First-principles data

revTPSS run on CoSi2 [P6/mmm] (remark: doubtful: it includes the strain energy of another functional's geometry) finished: ΔE relative to I4/mcm = 686.0 meV per atom
TPSS run on Hf₂Si [P6̄2m, #189] (remark: doubtful: it includes the strain energy of another functional's geometry) finished: ΔE relative to I4/mcm = 77.21 meV per atom